DFT results

1. MgHg2Zn3S6 in P3m1, at 0.5 GPa: r2SCAN+D4 volume 21.7 Å³/atom
2. PdAl2 in Fm-3m: PET-OMAD-S (machine-learned potential) formation energy -0.60 eV/atom
3. Ba3LaC4 in I4/mmm, on the lattice of Ba3LaO4: HSE12s+SOC (remark: doubtful: a missing or small moment may come from starting with too little spin, or none) density of states within about 0.2 eV of the Fermi level 0.625 states/eV per atom
4. K2LiSb in R3m: DFT-HSE06 computed band gap 1.23 eV
5. Sr3AsBr3 in Pm-3m: r2SCAN+SOC volume 34.9 Å³/atom
6. RhAg4 in I4/m, +2.4% uniaxial strain along [001]: DFT-r2SCAN (remark: without LO-TO splitting) highest zone-center phonon frequency 172 cm-1
7. YScIn2N4 in P4/mmm, +2.4% biaxial strain in the (001) plane: PET-OMAD-S (machine-learned potential) volume 13.2 Å³/atom
8. NiSi2 in Cmce: DFT-r2SCAN formation energy -0.28 eV/atom; vs lab value: NiSi2 (Fm-3m): formation enthalpy = -87.7 kJ/mol